DFT-HSE06 gives KCaCl3 in Pnma a calculated smallest valence-to-conduction band separation at the same k-point of 7.09 eV.